Computed values

formula & space group & case & functional & remark & result \\
\hline
Σ5 (310)[001] symmetric tilt grain boundary in L12 Al3Sc & - & - & RPBE & not checked against measurements & separation energy 1.97 J/m^2 \\
MoSi2 & I4/mmm & Ti on Si's site, rich limits set by the pure elements or spontaneous vacancies, ignoring other compounds & PBEsol on r²SCAN geometries & not checked against measurements; may not be converged with the cell's size & defect formation energy of dissolved Ti, Mo-rich chemical potentials, bulk Ti reference 0.22 eV; defect formation energy of dissolved Ti, Si-rich chemical potentials, bulk Ti reference 1.12 eV \\
bare Si(100), with buckled dimers (p(2×2)) & - & band of the antisymmetric deformation of CH3 bonded to Si (6 modes per cell) at the reacting site after the step SiMe3Cl → SiMe3* + Cl*, 1.2 nm² cell & r²SCAN+rVV10 & not checked against measurements; this method's intensities are noisy on Si and Ge, and weak ones by twofold or more; the product may have lower forms & out-of-plane IR intensity per cell 2.9 km/mol \\
adsorbed NF$_{3}$ on a bare monoclinic HfO$_{2}$ ($\bar{1}$11) surface & - & undissociated, 0.76 molecules/nm² & r²SCAN+rVV10 & at best metastable, as a reacted form is lower in r2SCAN+rVV10 & shortest adsorbate–surface N–Hf distance 2.58 Å; largest change in F–N bond distance upon adsorption -0.022 Å \\
PdMgLiSb & No. 216 & r2SCAN-relaxed structure & HSE06 + Boltzmann transport with a constant relaxation time & the same calculation in r2SCAN missed its lab check on Hall coefficients for a constant mean free path; the lattice has imaginary phonons at 295 K in one or more functionals & ordinary R$_{H}$ at 295 K (low-field limit, negative if electron-like) 36.3 ×10⁻¹⁰ m³/C \\
reaction Ir(cyclo[CCH2CH2CHCHCH2CH2CH])(EtCp)* → Ir(EtCp)* + cyclo[CCH2CH2CHCHCH2CH2CH]* on Ir(211) & - & - & optB88-vdW//rev-vdW-DF2 & this method puts whole depositions too far uphill & reaction energy with each species adsorbed separately -0.53 eV \\
the reaction HCl* → Cl* + H* on Ni/Si-terminated NiSi(111) precovered with 2.6 Si per nm² & - & 1.16 nm² cell & rev-vdW-DF2 & not checked against measurements & reaction energy with each species adsorbed separately -1.32 eV \\
*HCHO → *CH$_{2}$ + *O on t-WSi$_{2}$(112) (tetragonal phase, Si-terminated) & - & - & harmonic transition-state theory on r²SCAN+rVV10//rev-vdW-DF2 & the same calculation in rev-vdW-DF2 missed its lab check on barriers; the surface itself rearranges & lg(k$_{fwd}$/s⁻¹) at 200 °C 4.2; lg(k$_{fwd}$/s⁻¹) at 300 °C 5.8; lg(k$_{fwd}$/s⁻¹) at 400 °C 6.9; log10(k$_{rev}$/s⁻¹) at 300 °C, per site at unit coverages -3.9; log10 of the reactive sticking coefficient at 300 °C 0.0 \\
Pca2₁ Hf$_{0.5}$Zr$_{0.5}$O$_{2}$ with 6.25% Pb on cation sites, compensated by vacancies on 3.12% of O sites & - & stress-free, Hf$_{15}$Zr$_{15}$Pb$_{2}$O$_{62}$ SQS supercell, one configuration & r²SCAN+rVV10 & not checked against measurements & a-axis length 5.282 Å; lattice parameter b 5.029 Å; unit-cell dimension along the c axis 5.098 Å \\
wurtzite-type GaN with magnesium substituted on 8.33% and silicon on 8.33% of the cation sites & - & (0001) film, biaxial strain ε = 0%, one quasi-random cation arrangement in a Ga$_{40}$Mg$_{4}$Si$_{4}$N$_{48}$ cell & PBEsol & the same calculation in HSE06 missed its lab check & calculated bandgap (counting any defect levels) 1.76 eV \\
gaseous LaI2(OH) & - & name: hydroxodiiodolanthanum & ωB97M-V//ωB97X-D3(BJ) & - & I 5p character of the orbital vacated on vertical ionization 96 %; RMS radius of the vertically ionized orbital 2.2 Å \\
polar Pca2₁ phase of Hf$_{0.5}$Zr$_{0.5}$O$_{2}$ with 3.12 cat.% Al and F on 1.56% of anion sites & - & stress-free, Zr$_{16}$Hf$_{15}$AlO$_{63}$F SQS supercell, one configuration & HSE06 & not checked against measurements & average high-frequency dielectric constant ε$_{∞}$ 4.49 \\
shorted metal-ferroelectric-metal structure of Pca2_1 Hf$_{0.5}$Zr$_{0.5}$O$_{2}$(001) with Mo(110) as top and bottom electrodes & - & ordered-alloy slab of 8 cation planes, bcc Mo strained to fit the slab, abrupt single-domain approximation, all terminating cations at the upper interface exchanged for Al with 1/2 O taken out there for each, downward polarization with respect to cubic fluorite & RPBE on r²SCAN+rVV10 geometries & the same calculation in HSE06 missed its lab check & electron injection barrier at the electrode from which the polarization points away 2.49 eV; E$_{C}$ − E$_{F}$ at the interface that the polarisation points towards 1.29 eV; hole Schottky barrier height with polarization pointing away from the interface 1.66 eV; depth of the valence-band maximum below the electrode Fermi level (P toward the interface) 2.86 eV \\
amorphous Al$_{2}$O$_{3}$ with 7.2 OH per 100 Å² of surface & - & reaction O-H* + MoCl5 → O-MoCl4* + HCl at a full inhibitor layer of (dimethylamino)trimethylsilane (bound by SiMe3(NMe2) + H* → SiC3H9* + C2H7N; 2.7 per nm²), 1.11 nm² slab cell, gas phase at 10 Pa & transition-state theory on rev-vdW-DF2//r²SCAN+rVV10 & not checked against measurements; one patch of a glass that a learned potential made; the slab has a lower form; with estimated vibrations & log10 of the net rate per site in s⁻¹ at 250 °C, ignoring competing reactions -7.3; log10 of the net rate per site in s⁻¹ at 400 °C, ignoring competing reactions -5.9; log10 of the net rate per site in s⁻¹ at 550 °C, ignoring competing reactions -5.0 \\
substitutional Sn on the Hf site in freestanding 1T-HfS$_{2}$ monolayer & - & - & r²SCAN+rVV10 & the carrier is lower when delocalised; such values missed their lab check & (0/2+) defect level above the top of the valence band -0.72 eV; (0/2+) defect level below the bottom of the conduction band 2.35 eV; absolute (+2/0) transition level (vacuum level = 0) -7.43 eV \\
isolated neutral H–N atom pair & - & energetically lowest electronic state obtained & scalar-relativistic r²SCAN & - & HOMO energy at 0.6 Å -8.92 eV; HOMO energy at 0.7 Å -8.79 eV; HOMO energy at 0.8 Å -8.67 eV; HOMO energy at 0.9 Å -8.59 eV \\